- LaFe (Cmcm): DFT-PBEsol (remark: doubtful: it relaxed to a cell whose proportions differ from the given one's by over 8%) computed bandgap 0.0 eV
- wurtzite LiBr: GW (G0W0 from PBE) computed bandgap 7.4 eV [experiment: LiBr (rock salt, Fm-3m): band gap 7.6 eV (mostly low-temperature values)]